Simulation summary

K₄NaAt₅ (#166), Se on the At site (Se_At) (site 2 of 3), 1 in 15; PBEsol; net spin magnetisation per cell 1 μ_B; maximum local spin moment 0.748 μ_B
cesium potassium sulfide Cs₃KS₂ (#115), Sr on the Cs site (Sr_Cs) (site 2 of 3), 1 in 12; r²SCAN; energy of substitution 0.35 eV
NaLiZnTe2 (P3m1); PBEsol; m_e* 0.11 m_0
Ca-La-Zn compound CaLa₂Zn₃ (#123), neutral Zn antisite on the La site (Zn_La), 24-atom cell; r²SCAN; mean radial shift ⟨Δr⟩ of the defect's first neighbours (negative if inward) -0.497 Å; max. displacement of host atoms 0.646 Å